When an O atom (bonded to 1 In, 1 Ga and 1 Zn; 3.46 Å from the defect) at an O vacancy (charge 0; the missing O was bonded to 2 In, 1 Ga and 1 Zn; nearest metals In at 1.9 Å, Zn at 2.0 Å, Ga at 2.0 Å, In at 2.1 Å and Zn at 3.3 Å) in amorphous form of InGaZnO<sub>4</sub> is calculated with r2SCAN (remark: such values missed their lab check; a learned potential made the glass), the ¹⁷O C_Q is 4.66 MHz and the EFG asymmetry parameter η is 0.78.